Tl3In3Se2S4 in C2/m, (001) surface | r²SCAN | surface energy: 0.16 J/m2
NiS₆Ta₂ in P3̄m1, (0001) facet | r²SCAN+rVV10 | surface energy: 0.19 J/m2
O₃ScTi in Cc, (310) facet | r²SCAN | surface energy: 1.52 J/m2
BiCa₈F₁₄S₄Y in P4mm, (001) facet | r²SCAN+rVV10 | surface energy: 0.40 J/m2